{"formula": "monoclinic cobalt monosilicide", "sg": "C2/m", "xc": "MS-B86bl", "remark": "doubtful: it includes the strain energy of another functional's geometry", "relative total energy (P213 phase taken as zero) [meV/atom]": 88.20}